{"formula": "magnesium-doped HfO2 in the polar Pca2_1 phase, Mg on 3.12% of cation sites with compensating V_O on 1.56% of O sites", "case": "(111) film at -3% biaxial strain, one quasi-random Hf31MgO63 cell", "xc": "r2SCAN+rVV10", "Z*(Mg), mean [e]": 2.25, "Z*(Hf), mean [e]": 5.17, "Z*(O), mean [e]": -2.58}
{"formula": "wz-Al0.67Sc0.33N:Mg,Hf with 8.33% Mg and 8.33% Hf as percentages of all cation sites", "case": "stress-free, one quasi-random Al24Sc16Hf4Mg4N48 cell", "xc": "r2SCAN+rVV10", "average Born dynamical charge of Mg transverse to the c axis [e]": 1.88, "mean c-axis Born effective charge of Mg [e]": 2.08, "average Born dynamical charge of N transverse to the c axis [e]": -2.80, "mean c-axis Born effective charge of N [e]": -3.03}
{"formula": "monoclinic (P21/c) ZrO2 with Mg on 9.38% of the cation sites and compensating vacancies on 4.69% of the O sites", "case": "stress-free, one quasi-random Zr29Mg3O61 cell", "xc": "r2SCAN+rVV10", "Z*(Mg), mean [e]": 2.26, "Z*(Zr), mean [e]": 5.17, "Z*(O), mean [e]": -2.57}
{"formula": "polar orthorhombic (Pca21) Hf0.5Zr0.5O2 with Mg on 6.25% of the cation sites and compensating vacancies on 3.12% of the O sites", "case": "(001) film at -2% biaxial strain, one quasi-random Hf15Zr15Mg2O62 cell", "xc": "r2SCAN+rVV10", "Z*(Mg), mean [e]": 2.27, "Z*(Hf), mean [e]": 5.17, "Z*(Zr), mean [e]": 5.30, "Z*(O), mean [e]": -2.61}
{"formula": "wurtzite ZnO with Mg on 75% of the cation sites", "case": "stress-free, one quasi-random Mg36Zn12O48 cell", "xc": "r2SCAN+rVV10", "average Born dynamical charge of Mg transverse to the c axis [e]": 1.83, "mean c-axis Born effective charge of Mg [e]": 1.92, "average Born dynamical charge of Zn transverse to the c axis [e]": 1.93, "mean c-axis Born effective charge of Zn [e]": 1.98, "average Born dynamical charge of O transverse to the c axis [e]": -1.86, "mean c-axis Born effective charge of O [e]": -1.94}
{"formula": "magnesium-doped HfO2 in the polar Pca2_1 phase, Mg on 9.38% of cation sites with compensating V_O on 4.69% of O sites", "case": "stress-free, one quasi-random Hf29Mg3O61 cell", "xc": "r2SCAN+rVV10", "Z*(Mg), mean [e]": 2.27, "Z*(Hf), mean [e]": 5.10, "Z*(O), mean [e]": -2.54}
{"formula": "ZrO2 with the monoclinic P21/c structure and dual cation substitution by Mg (3.12%) and Mo (3.12%)", "case": "stress-free, one quasi-random Zr30MgMoO64 cell", "xc": "r2SCAN+rVV10", "Z*(Mg), mean [e]": 2.41, "Z*(Zr), mean [e]": 5.32, "Z*(Mo), mean [e]": 6.43, "Z*(O), mean [e]": -2.63}
{"formula": "magnesium-doped Hf0.5Zr0.5O2 in the polar Pca2_1 phase, Mg on 6.25% of cation sites with compensating V_O on 3.12% of O sites", "case": "stress-free, one quasi-random Hf15Zr15Mg2O62 cell", "xc": "r2SCAN+rVV10", "Z*(Mg), mean [e]": 2.28, "Z*(Hf), mean [e]": 5.17, "Z*(Zr), mean [e]": 5.28, "Z*(O), mean [e]": -2.60}
{"formula": "Mg-substituted m-phase Hf0.5Zr0.5O2 (P21/c) with a Mg cation fraction of 3.12% and a compensating O-vacancy fraction of 1.56%", "case": "clamped to the polar phase's (111) plane at +1% biaxial strain, in its own lowest orientation, one quasi-random Zr16Hf15MgO63 cell", "xc": "r2SCAN+rVV10", "Z*(Mg), mean [e]": 2.28, "Z*(Hf), mean [e]": 5.17, "Z*(Zr), mean [e]": 5.25, "Z*(O), mean [e]": -2.60}
{"formula": "magnesium-doped ZrO2 in the polar Pca2_1 phase, Mg on 3.12% of cation sites with compensating V_O on 1.56% of O sites", "case": "(111) film at +2% biaxial strain, one quasi-random Zr31MgO63 cell", "xc": "r2SCAN+rVV10", "Z*(Mg), mean [e]": 2.28, "Z*(Zr), mean [e]": 5.34, "Z*(O), mean [e]": -2.66}